Calculations on K₃FrS₂ in Pmc2₁ with r2SCAN+rVV10 yield a c-axis hole effective mass of 2.4 m0, an a-axis hole mass mh,a of 2.8 m0 and a hole eff. mass (b direction) of 4.5 m0.

With r2SCAN+U, we obtain for KFeCl3 in Pnma a hole eff. mass (b direction) of 4.0 m0.

With r2SCAN+U+rVV10, we obtain for VTlSbCl₆ in P312 a hole effective mass mh* in the (001) plane of 23 m0 and a c-axis hole effective mass of 12 m0.

With r2SCAN, we obtain for PdCaF₅ in C2/c a c-axis hole effective mass of 0.52 m0 and a hole eff. mass (b direction) of 4.2 m0.